Co5 Mo1 Ru1 Ta1 (Pmm2, no. 25) by r2SCAN meta-GGA => density of states within about 0.2 eV of the Fermi level 0.735 states/eV per atom
Cl4 In2 Na1 Tl1 (P2/m, no. 10) by DFT (PBEsol) (remark: doubtful) => hole mass (harmonic mean over directions) 0.317 m_e
rubidium perrhenate (I4_1/a, no. 88) by GW (G0W0 from PBE) => computed smallest direct gap 7.217 eV
Ga1 N1 Nb3 (Cmcm, no. 63), (001)-plane biaxial strain: +1.6% by HSE06 hybrid DFT => density of states within about 0.2 eV of the Fermi level 0.394 states/eV per atom, energy relative to the unstrained cell 9.078 meV/atom, mean in-plane stress, positive in tension 6.066 GPa
Ge6 Mn1 Ni4 (I-42m, no. 121) by vdW-DF-cx => magnetic moment 0.36 μB per atom
FeInO4 (I41md) by HSE06 hybrid DFT => magnetic moment 0.00 μB per atom
F3 Kr1 (P2_1/c, no. 14), at 1.5 gigapascals by r2SCAN+D3(BJ) => lowest optical phonon at the zone centre (negative if imaginary) 41.21 cm⁻¹
In2 Lu1 (P6/mmm, no. 191) by HSE06 hybrid DFT => computed band gap 0.00 eV
SnPt2O6 (C2/m), +3% shear strain between [001] and [010] by rev-vdW-DF2 => energy relative to the unstrained cell 2.000 meV/atom, shear stress 1.720 GPa
In1 La2 Pt4 Si3 (P-4m2, no. 115) by DFT (PBEsol) (remark: doubtful) => density of states within about 0.2 eV of the Fermi level 0.499 states/eV per atom
Hf1 Se4 Sr2 (I4/mmm, no. 139) by r2SCAN meta-GGA => formation energy -1.88 eV per atom
Ga6PAs5 (C2), +3% uniaxial strain along [100], other dimensions held by HSE06 hybrid DFT => computed smallest direct gap 1.163 eV, hole mass (harmonic mean over directions) 0.136 m_e, energy relative to the unstrained cell 8.330 meV/atom, uniaxial stress, positive in tension 3.864 GPa
Ge2 K2 Pb1 Te4 (C2/m, no. 12) by r2SCAN meta-GGA => formation energy -0.58 eV per atom
Au1 O1 S1 Y1 (Cmme, no. 67), (001)-plane biaxial strain: +2% by OFR2 => electron effective mass 0.88 electron masses
Mo1 Ru2 Ti1 (P4/mmm, no. 123) by PET-MAD-S 1.6 (machine-learned potential) => lowest optical phonon at the zone centre (negative if imaginary) 113.8 cm⁻¹
Co1 Cr1 Rh1 Se4 (Cm, no. 8), FM configuration by HSE06 hybrid DFT => magnetic moment 0.58 μB per atom